Computed values

compound  space group  system  method  remark  result
V3Cu  Pm-3m  lattice parameters set to V3Au values  LDA  -  density of states within about 0.2 eV of the Fermi energy 1.777 states/eV per atom; mean Fermi speed 2.148 10⁵ m/s
Ni2SSe2  R-3m  at 6 GPa  LDA  -  density of states within about 0.2 eV of the Fermi energy 0.613 states/eV per atom
TaWN2  P-6m2  -  LDA  -  density of states within about 0.2 eV of the Fermi energy 0.400 states/eV per atom; mean Fermi speed 5.658 10⁵ m/s
Sc5Ni  C2/m  at 8 GPa  MS-B86bl  -  density of states within about 0.2 eV of the Fermi energy 1.138 states/eV per atom
CaCuSb  P6_3/mmc  -  WC+SOC  -  density of states within about 0.2 eV of the Fermi energy 0.194 states/eV per atom
LaYFe2CGe2  Cm  +1% [100] uniaxial strain  optB88-vdW  -  density of states within about 0.2 eV of the Fermi energy 0.559 states/eV per atom
CaLaNi2Si4  Amm2  -  GGA-PBEsol  -  density of states within about 0.2 eV of the Fermi energy 0.418 states/eV per atom; polycrystalline shear modulus in the Voigt-Reuss-Hill approximation 63.94 GPa; Young's modulus (Voigt–Reuss–Hill average) 160.8 GPa; Hill-averaged Poisson ratio 0.257; longitudinal wave speed c_L in a polycrystal 6.257 km s⁻¹; transverse acoustic velocity v_T in polycrystalline form 3.578 km s⁻¹
ScNiTiSi2  C2/m  -  r²SCAN  -  density of states within about 0.2 eV of the Fermi energy 0.499 states/eV per atom
Li7Cu  Cmmm  lattice parameters set to Ag7Cu values  AM05  -  density of states within about 0.2 eV of the Fermi energy 0.419 states/eV per atom
MnCo  Pm-3m  +4.5% [001] uniaxial strain  GW (G₀W₀@PBEsol)  -  density of states within about 0.2 eV of the Fermi energy 0.895 states/eV per atom; spin polarization ratio near the Fermi energy 86.21 %
ScCuO3  R-3c  lattice parameters set to GdCuO3 values  r²SCAN+SOC  -  density of states within about 0.2 eV of the Fermi energy 0.288 states/eV per atom
Fe6AlSn  P4/mmm  -  WC  -  density of states within about 0.2 eV of the Fermi energy 0.837 states/eV per atom; spin polarization ratio near the Fermi energy -36.17 %; largest atomic spin magnetic moment 2.538 μB; magnetocrystalline anisotropy per atom (positive favours an easy axis over an easy plane) -0.023 meV atom⁻¹; magneto-crystalline anisotropy energy (MAE) per volume (positive values favour an easy axis) -0.304 MJ/m³; M_orb for the most magnetic atomic species 0.067 μB
Pb7Bi2  P-31m  under biaxial strain of -2.4% in the (0001) plane  r²SCAN+SOC  doubtful: the k-mesh, or the interpolation on it, may be too coarse  density of states within about 0.2 eV of the Fermi energy 0.652 states/eV per atom; strain energy 5.088 meV atom⁻¹; ⟨σ_∥⟩ (tension positive) -0.458 GPa
CuPt2AgAl4  Cmmm  -  r²SCAN  -  density of states within about 0.2 eV of the Fermi energy 0.236 states/eV per atom
Ti2CoPd2Si4  P-3m1  -  MVS  -  density of states within about 0.2 eV of the Fermi energy 0.576 states/eV per atom
BePb2SnTe4  P2/m  -  vdW-DF-cx  -  density of states within about 0.2 eV of the Fermi energy 0.081 states/eV per atom
MgRuIn  Amm2  -2.4% biaxial strain in the (001) plane  r²SCAN  doubtful: the average over energy may be far from the value at the Fermi level itself, and can even change the other way  density of states within about 0.2 eV of the Fermi energy 0.373 states/eV per atom
NiAl3  Pmmm  -  WC  -  density of states within about 0.2 eV of the Fermi energy 0.405 states/eV per atom; mean Fermi speed 7.288 10⁵ m/s
Ti3Co4Al  P4/mmm  -  SCAN  doubtful  density of states within about 0.2 eV of the Fermi energy 0.350 states/eV per atom; spin polarization ratio near the Fermi energy 85.91 %; largest atomic spin magnetic moment 1.205 μB
Fe4IrPdSi2  P-4m2  -  GGA-PBEsol  -  density of states within about 0.2 eV of the Fermi energy 0.678 states/eV per atom; spin polarization ratio near the Fermi energy -26.36 %; largest atomic spin magnetic moment 2.701 μB; M_orb for the most magnetic atomic species 0.043 μB
WGa2OF5  I4mm  -  r²SCAN  doubtful: the average over energy may be far from the value at the Fermi level itself, and can even change the other way  density of states within about 0.2 eV of the Fermi energy 0.590 states/eV per atom
Au6InSn  P-6m2  -  GGA-PBEsol  -  density of states within about 0.2 eV of the Fermi energy 0.335 states/eV per atom
Ti2W2Co2NiPt  Cmmm  +1% biaxial strain in the (001) plane, other dimensions held  mBEEF  -  density of states within about 0.2 eV of the Fermi energy 0.897 states/eV per atom
Ca3ZnO  Pm-3m  under biaxial strain of -1% in the (110) plane  BEEF-vdW  -  density of states within about 0.2 eV of the Fermi energy 0.629 states/eV per atom; strain energy 1.543 meV atom⁻¹; ⟨σ_∥⟩ (tension positive) -0.990 GPa